DFT results

P at the [001] Σ13 (320) symmetric tilt grain boundary in fcc Cu, Cu substitutional site, 3.4 Å off the boundary plane, 1 solute/0.69 nm²
functional: r²SCAN
remark: this method missed its lab check
segregation energy ΔE_seg from a bulk Cu substitutional site (negative if bound): -0.44 eV